Computed values

Calculations on adsorbed HCl on NiAl(110) (mixed Al/Ni termination, Cl precoverage 8.5 nm⁻²) (0.94 nm² of surface per periodic cell) with optB88-vdW//rev-vdW-DF2 (remark: the same calculation in rev-vdW-DF2 missed its lab check on clean surfaces) yield an E_ads (negative if bound) of -0.19 eV and a change in adsorption energy relative to the clean surface (positive = weaker binding) of 0.08 eV.
Calculations on Ir(MeCp)(cod) adsorbed on Ir(111) precovered with 5.6 NH per nm² (1.61 nm² cell, cod: 1,5-cyclooctadiene) with rev-vdW-DF2 (remark: this method missed its lab check on clean surfaces; the layer has a lower arrangement that the search missed; the search may have missed a lower arrangement of the layer) yield an E_ads (negative if bound) of -1.08 eV.
With rev-vdW-DF2//r2SCAN+rVV10, we obtain for NH3 on the fluorinated (001) surface of monoclinic ZrO2 carrying 7.5 bridging F atoms per nm² (coverage 0.93 × 10¹⁴ cm⁻², molecular state) (remark: not checked against measurements) an adsorption energy E_ads (negative = exothermic) of -1.34 eV.
Calculations on SiH3(NiPr2) adsorption on fluorinated β-Ga2O3(010) (2.9 F_t and 8.7 F_br per nm²) (coverage 0.73 × 10¹⁴ cm⁻², molecular state) with RPBE-D3//r2SCAN+rVV10 (remark: not checked against measurements; the surface is metastable, as it has a lower form; at best metastable, as a reacted form is lower in r2SCAN+rVV10) yield an adsorption energy E_ads (negative = exothermic) of -1.16 eV.
With r2SCAN+rVV10, we obtain for a freestanding MoS2 monolayer with adsorbed TiBr4 (coverage 0.72 × 10¹⁴ cm⁻², molecular state) (remark: not checked against measurements) an adsorption energy E_ads (negative = exothermic) of -0.47 eV.
With r2SCAN+rVV10//rev-vdW-DF2, we obtain for O2 on Ru(0001) with preadsorbed ethylbenzene (1.3 molecules/nm²) (1.59 nm² cell, PhEt: ethylbenzene) (remark: the same calculation in rev-vdW-DF2 missed its lab check on clean surfaces; an adsorbed state may be short-lived) an E_ads (negative if bound) of -2.21 eV.
Calculations on CF adsorbed on fluorinated α-Al2O3(0001), with 15.3 bridging F per nm² (coverage 0.73 per nm², intact) with HSE06-D3//r2SCAN+rVV10 (remark: not checked against measurements; at best metastable, as a reacted form is lower in r2SCAN+rVV10) yield an adsorption energy E_ads (negative = exothermic) of -0.14 eV.
Calculations on CH2CCH2 adsorbed on the Mo/N-terminated (001) surface of β-Mo2N with rev-vdW-DF2 (remark: this method missed its lab check) yield an E_ads (negative if bound) of -2.99 eV and a formation energy with CH4(g) and H2(g) as reference states of 1.71 eV.
With r2SCAN+rVV10, we obtain for a freestanding WS2 monolayer with adsorbed O3 (coverage 0.72 × 10¹⁴ cm⁻², molecular state) (remark: not checked against measurements) an adsorption energy E_ads (negative = exothermic) of -0.28 eV.
With r2SCAN+rVV10//rev-vdW-DF2, we obtain for SiH3CH3 adsorbed on the Mo(110) surface (remark: the same calculation in rev-vdW-DF2 missed its lab check; some starts fell apart, so it may be short-lived) an E_ads (negative if bound) of -2.32 eV and a formation energy taking CH4(g), SiH4(g) and H2(g) as reference states of -2.06 eV.
With rev-vdW-DF2, we obtain for CF adsorbed on bare Rh(111) (coverage 1.01 per nm², intact) (remark: the same calculation in r2SCAN+rVV10 missed its lab check) an adsorption energy E_ads (negative = exothermic) of -5.35 eV.
Calculations on HfCl4 on bare tetragonal rutile SnO2(110) (coverage 0.78 × 10¹⁴ cm⁻², molecular state) with RPA+rSE@PBEsol//r2SCAN+rVV10 (remark: not checked against measurements; partly dissociated, with a bond stretched by over 18%; depends on the slab's thickness; at best metastable, as a reacted form is lower in r2SCAN+rVV10) yield an adsorption energy E_ads (negative = exothermic) of -3.02 eV.
With ωB97M-V//r2SCAN+rVV10, we obtain for O2 on fluorinated m-HfO2(-111), surface F density 18.3 × 10¹⁴ cm⁻² (coverage 0.76 × 10¹⁴ cm⁻², molecular state) (remark: not checked against measurements; the surface is metastable, as it has a lower form) an adsorption energy E_ads (negative = exothermic) of -0.17 eV.
Calculations on SiHCl3 on Ge(100)-(2×1) with each dimer atom capped by a single Cl (coverage 0.78 × 10¹⁴ cm⁻², molecular state) with RPBE-D3//r2SCAN+rVV10 (remark: not checked against measurements) yield an adsorption energy E_ads (negative = exothermic) of -0.25 eV.
With optB88-vdW//rev-vdW-DF2, we obtain for CH2CHCHCH2 adsorbed on N/Ti-terminated TiN(100) (remark: the same calculation in rev-vdW-DF2 missed its lab check) an E_ads (negative if bound) of -1.24 eV and a formation energy with CH4(g) and H2(g) as reference states of 3.46 eV.
With RPA+rSE@PBEsol//r2SCAN+rVV10, we obtain for SiH4 adsorbate on clean α-quartz SiO2(0001), siloxane-terminated (coverage 0.70 × 10¹⁴ cm⁻², molecular state) (remark: not checked against measurements) an adsorption energy E_ads (negative = exothermic) of -0.16 eV.
With r2SCAN+rVV10, we obtain for iPrOH adsorbed on amorphous Si3N4 with 4.3 NH2 and 4.3 NH per nm² (coverage 0.86 × 10¹⁴ cm⁻², molecular state) (remark: not checked against measurements; one small patch, and a learned potential made the glass; the surface is metastable, as it has a lower form) an adsorption energy E_ads (negative = exothermic) of -0.87 eV.
Calculations on dicobalt hexacarbonyl tert-butylacetylene adsorbed on 4H-SiC(0001), with one H on each top Si atom (coverage 0.64 × 10¹⁴ cm⁻², molecular state) with r2SCAN+rVV10 (remark: not checked against measurements) yield an adsorption energy E_ads (negative = exothermic) of -0.60 eV.
With r2SCAN+rVV10//rev-vdW-DF2, we obtain for WOBr3 adsorbed on the W(110) surface (remark: the same calculation in rev-vdW-DF2 missed its lab check; a bond is so stretched that an adsorbate may be little more than its pieces; some starts fell apart, so it may be short-lived) an E_ads (negative if bound) of -5.78 eV and an E_f (vs. W(s), HBr(g), H2O(g), H2(g)) of -6.19 eV.
With HSE06-D3//r2SCAN+rVV10, we obtain for GeCl4 adsorbed on hydroxylated anatase TiO2(001), with 4.7 terminal OH per nm² (coverage 0.78 per nm², intact) (remark: not checked against measurements; the real surface's reconstruction is left out) an adsorption energy E_ads (negative = exothermic) of -0.67 eV.
Calculations on GeH4 adsorbed on Si(100)-(2×1), with one H on each dimer atom (coverage 0.85 per nm², intact) with r2SCAN+rVV10 (remark: not checked against measurements) yield an adsorption energy E_ads (negative = exothermic) of -0.19 eV.
With HSE06-D3//r2SCAN+rVV10, we obtain for Al(CH3)3 adsorbed on the bare NiO(100) surface (coverage 0.73 × 10¹⁴ cm⁻², molecular state) (remark: not checked against measurements; no Hubbard U; counts from the monomer, though the vapour can be largely dimers) an adsorption energy E_ads (negative = exothermic) of -2.31 eV.
Calculations on HI(ads) on CoSi(100) with Co/Si termination with RPBE//rev-vdW-DF2 (remark: the same calculation in rev-vdW-DF2 missed its lab check) yield an E_ads (negative if bound) of -0.26 eV.
With rev-vdW-DF2, we obtain for CH2NH/γ-TiAl(110) (Al-terminated) (remark: this method missed its lab check) an E_ads (negative if bound) of -1.64 eV and a formation energy taking CH4(g), NH3(g) and H2(g) as reference states of 0.77 eV.
Calculations on CH3Cl adsorbed on Al-terminated RuAl(100) with rev-vdW-DF2 (remark: this method missed its lab check) yield an E_ads (negative if bound) of -0.37 eV and a formation energy taking CH4(g), HCl(g) and H2(g) as reference states of 0.48 eV.
With rev-vdW-DF2, we obtain for tBuSH adsorbed on bare Cu(111) (coverage 1.14 × 10¹⁴ cm⁻², molecular state) (remark: the same calculation in r2SCAN+rVV10 missed its lab check) an adsorption energy E_ads (negative = exothermic) of -0.83 eV.
Calculations on EtSH adsorbed on GaN(0001), with NH2 on three in four of the top Ga atoms and NH3 on the rest (coverage 0.95 × 10¹⁴ cm⁻², molecular state) with HSE06-D3//r2SCAN+rVV10 (remark: not checked against measurements; the slab has an unscreened polarization field) yield an adsorption energy E_ads (negative = exothermic) of -0.42 eV.
With optB88-vdW//rev-vdW-DF2, we obtain for SiH4 on Ru/Si-terminated RuSi(110) (CsCl prototype) (remark: the same calculation in rev-vdW-DF2 missed its lab check; some starts fell apart, so it may be short-lived) an E_ads (negative if bound) of -1.37 eV.
With RPBE-D3//r2SCAN+rVV10, we obtain for Ta(NtBu)(NEt2)3 adsorbed on bare bixbyite Y2O3(111) (coverage 0.52 × 10¹⁴ cm⁻², molecular state) (remark: not checked against measurements) an adsorption energy E_ads (negative = exothermic) of -2.47 eV.
Calculations on H2O surface species on an MoSi2(112) slab (tetragonal, Si-terminated) with rev-vdW-DF2 (remark: this method missed its lab check) yield an E_ads (negative if bound) of -0.44 eV.
Calculations on Al(CH2CHCH2)(C2H5)2(ads) on CoAl(110) with Al/Co termination with optB88-vdW//rev-vdW-DF2 (remark: the same calculation in rev-vdW-DF2 missed its lab check; a bond is so stretched that an adsorbate may be little more than its pieces) yield an E_ads (negative if bound) of -2.75 eV and a formation energy referenced to solid Al and gas-phase CH4 and H2 of 3.18 eV.
With optB88-vdW//rev-vdW-DF2, we obtain for NiCp2 adsorbed on Ni/Si-terminated NiSi(111) precovered with 1.3 (Cp) per nm² (1.54 nm² of surface per periodic cell) (remark: the same calculation in rev-vdW-DF2 missed its lab check on clean surfaces) an E_ads (negative if bound) of -1.57 eV and a change in adsorption energy relative to the clean surface (positive = weaker binding) of 0.34 eV.